At the HSE06 ΔSCF on r2SCAN+rVV10 geometries level, a C atom (in C9H24HfN3; bonded to 3 H and N; C-N 1.46 Å; one of 2 alike) of the adsorbed product of the step N-H* + Hf(NEtMe)4 → N-Hf(NEtMe)3* + HNEtMe on β-Si3N4(0001) (6.0 NH2/nm², 6.0 NH/nm²) (coverage 0.67 per nm²) (remark: not checked against measurements; the product may have lower forms) shows a carbon 1s core-electron binding-energy shift relative to C bonded to 3 H and N in gaseous Hf(NEtMe)4, averaged over 4 such atoms of -1.65 eV.
According to HSE06, the lithium–sodium complex (Li_Mg–Na_Mg) in magnesium oxide MgO in Fm-3m (in its lowest form at each charge) (remark: the pair may not be bound; not checked against measurements) has an ε(2-/-) − E_v of 1.02 eV, a pressure coefficient of the (-1/-2) transition level relative to the valence band maximum of 9 meV/GPa and a d(E_C − E_T)/dp, -1/-2 level of 56 meV/GPa.
According to r²SCAN, Al at the fcc Ir Σ5 (210)[001] symmetric tilt GB (substituting for Ir 1.2 Å from the boundary plane, one solute atom per 0.83 nm²) (remark: this method missed its lab check) has an impurity segregation energy with respect to the substitutional position in bulk Ir (negative = attractive) of -0.41 eV.
At the ωB97M-V/SMD//B3LYP-D4 level, Si-O bond cleavage in Si(OH)3-OH by HF in aqueous solution (4 further explicit waters, etchant at 1 mol/L, associative path) (remark: this method missed its lab check; in ωB97M-V/SMD it lies below a neighboring minimum, so is no barrier from that side) shows a relative Gibbs energy of TS2 (hydrogen transfer, 25 °C, separated reactants as zero) of 26.7 kJ mol⁻¹.